First-principles data

Compound, Symmetry, Theory, Formation energy from the elements [eV/atom]
Ni3Cu4, "C2/m, monoclinic", r2SCAN+rVV10, 0.13
In4GaP2As3, "C2, monoclinic", r2SCAN+D3(BJ)-ATM, -0.38
Pb5SSe3Te, I4mm, r2SCAN, -0.62
Sr4TaSbN2O6, "Amm2, orthorhombic", PBEsol, -2.28